Formula; Space group; System; Method; Result
CrTi2Se6; C2/m; (20-1) surface, ending in 3 Se over CrTi2; r2SCAN+rVV10; displacement of surface selenium atoms away from the middle of the slab 0.04 angstrom
cubic diindium trioxide; -; pair made of a Zr-for-In substitution and a Zr-for-In substitution; r2SCAN; binding energy of the complex (Zr_In¹⁺ + Zr_In¹⁺ → (Zr_In–Zr_In)²⁺, > 0 is attractive) -0.27 eV